Simulation summary

formula; symmetry; system; theory; remark; result
Be₂O₄Si; R-3; temperature: 300, grain: 1000; Boltzmann equation in r²SCAN; -; "isotropic average of the lattice thermal conductivity tensor at 300 K (Boltzmann transport, r2SCAN meta-GGA) 60.47 W/m·K; smallest principal value of the lattice thermal conductivity tensor at 300 K from the Boltzmann transport equation with r²SCAN 50.23 W/m·K; κL,max/κL,min at 300 K (r2SCAN, BTE) 1.61; ⟨Γ/ω⟩ (phonon BTE, r2SCAN, 300 K) 0.31 %; ratio of coherence conductivity κc to total lattice thermal conductivity κL at 300 K (BTE with the r2SCAN functional) 1.42 %; isotropically averaged lattice contribution to the thermal conductivity at 300 K for a crystallite size of 1000 nm (Boltzmann equation, r2SCAN functional) 47.56 W/m·K"
Al₂Ga₄P₄S₃; Cmc2₁; -; r²SCANh; -; mean atomic volume 21 Å^3/atom
Ac8Sn4O3; Pmm2; -; DFT (r2SCAN); -; mean atomic volume 32 Å^3/atom
Ge₂O₂PtRb₆S₆; P2₁/c; -; rev-vdW-DF2; -; "ρ 3.94 g/cm^3; formation energy ΔEcp relative to the most competing phases 30 meV per atom"
CuO₅Zn₄; I-4; -; r²SCAN+U+rVV10; the magnetic order is undecided; magnetic moment per atom 0.1 Bohr magnetons per atom
AlO₂Pd; R-3m; -; DFT (r2SCAN); -; "energy width ΔE of the transparent range above the lowest plasmon resonance 0.32 eV; hyperbolic bandwidth 1.04 eV; chroma √(a*² + b*²) 6; lightness L* 61; CIELAB red–green component 5; b* component in CIE L*a*b* color space -1"
Mn₂NTe; P4/nmm; -; DFT (r2SCAN); -; "ħω_p (minimum over directions) 0.27 eV; maximum plasma frequency over all directions 3.20 eV; plasma frequency along the a axis 3.20 eV; b-axis plasma frequency 3.20 eV; ωp,c 0.27 eV; rms Fermi velocity 3.87 10⁵ m/s"
Ga₃KP₄Sn; P3m1; -; r²SCAN+rVV10; -; theoretical energy band gap 1.1 eV
NdCrOS2; C2/m; -; DFT (r2SCAN); -; "G 63 GPa; E 161 GPa"
GaIn₃S₄; R3m; -; r²SCAN+rVV10; -; bulk modulus B 32 GPa
LaSc4S6; C2; -; r²SCAN+rVV10; -; mean atomic volume 21 Å^3/atom
NaInSb4; C2/c; -; r²SCAN+rVV10; -; "ρ 5.25 g/cm^3; E_coh per atom 2.67 eV per atom"
BaCu₃S₃; Pm-3n; -; DFT (r2SCAN); -; mean atomic volume 19 Å^3/atom
NF₃·HF; Cm; -; r²SCANh; -; "theoretical Eg^dir 8.17 eV; ρ 1.92 g/cm^3; formation energy ΔEcp relative to the most competing phases 52 meV per atom"
Fe₂O₄Sr; Pnma; -; DFT (r2SCAN); -; "maximum atomic magnetic moment μ_max 3.87 μ_B; magnetization 0.00 T; energy of the lowest non-ferromagnetic order relative to the ferromagnetic state -131 meV per magnetic atom"
Pt₂Se₃; R-3m; -; r²SCAN+rVV10; -; magnetic moment per atom 0.0 Bohr magnetons per atom